First-principles data

DFT (r2SCAN) predicts that Ni₂RuZnN [#123] has an elastic constant (C11) of 350 GPa, an elastic constant (C12) of 160 GPa, an elastic constant (C13) of 148 GPa, an elastic constant (C33) of 493 GPa, an elastic constant (C44) of 82.5 GPa and an elastic constant (C66) of 81.9 GPa.
r2SCAN+rVV10 predicts that C₂₆H₁₄Cl₂N₂O₄ [#2] has an elastic constant (C45) of 0.5 GPa, an elastic constant (C46) of -0.9 GPa and an elastic constant (C56) of 0.2 GPa.
r2SCAN+rVV10 gives Zr₃BiTe [#11] an elastic constant (C46) of 2.2 GPa.
r2SCAN+rVV10 predicts that CaSn₅Se₆ [#12] has an elastic constant (C46) of 21.1 GPa.